Calculated properties

H adsorbed on the Ru(0001) surface with 2.5 preadsorbed EtCp ligands per nm², A = 1.59 nm²
functional: r²SCAN+rVV10//rev-vdW-DF2
remark: the same calculation in rev-vdW-DF2 missed its lab check on clean surfaces
ΔEf (vs. H2(g)): -0.64 eV

(2H)_O in low-density a-InGaZnO4 (density 5.24 g/cm³), average over sites, Fermi energy at the conduction band bottom, with respect to ½O2 and ½H2
functional: HSE06 (relaxed in HSE06)
remark: a learned potential made the glass; not checked against measurements
formation energy at charge +2: 3.17 eV
formation energy at charge 0: 3.79 eV

Mo((CH3)3CN)2(CH3)Cl adsorbed on Mo(110)
functional: r²SCAN+rVV10//rev-vdW-DF2
remark: the same calculation in rev-vdW-DF2 missed its lab check; a ligand is bound by another atom than usual
formation energy relative to Mo(s), CH4(g), NH3(g), HCl(g) and H2(g): 2.14 eV

CHCHC(O)CHCC(ads) on Rh(211)
functional: r²SCAN+rVV10//rev-vdW-DF2
remark: the same calculation in rev-vdW-DF2 missed its lab check; the slab's lower magnetic state isn't used
formation energy taking CH4(g), H2O(g) and H2(g) as reference states: 6.96 eV